Simulation summary

According to HSE06, Ca$_5$Si$_2$N$_6$ in C2/c has a net spin moment of 0.0 Bohr magnetons per atom.
According to HSEsol, Mg$_8$Sn$_8$Sb$_{15}$N in C2 has a net spin moment of 0.0 Bohr magnetons per atom.